Computed values

Ti4SnTe8 (space group F-43m), (001) surface, 16.9 Å film | r2SCAN (remark: doubtful) | vacuum work function 4.83 eV
Zr4TiIn3 (space group I4/mmm), (100)-oriented surface, 8.7 Å thin film | PBEsol | vacuum work function 3.88 eV